Q: What does r2SCAN give for monoclinic YSbO₂S (P2₁/m)?
A: The elastic constant (C44) is 59.7 GPa, the elastic constant (C55) is 34.9 GPa, the elastic constant (C66) is 24.0 GPa, the elastic constant (C15) is -4.6 GPa, the elastic constant (C25) is -4.8 GPa and the elastic constant (C35) is -11.7 GPa.

Task: estimate the r2SCAN result for hexagonal Pt₂CaSi (P6₂22).
Answer: shear modulus 37.1 GPa, Young's modulus 102 GPa, Poisson ratio 0.37, density 9.86 g/cm³, hydrostatic bulk modulus 132 GPa and universal anisotropy index 0.93

Task: estimate the r2SCAN result for triclinic Co₁₃Fe₂ (P1̄).
Answer: shear modulus 80.8 GPa, Young's modulus 214 GPa, Poisson ratio 0.33, density 8.87 g/cm³, hydrostatic bulk modulus 205 GPa and universal anisotropy index 2.8

Task: estimate the r²SCAN+rVV10 result for Tl2HgO2 (P21/c).
Answer: energy of formation -0.6 eV/atom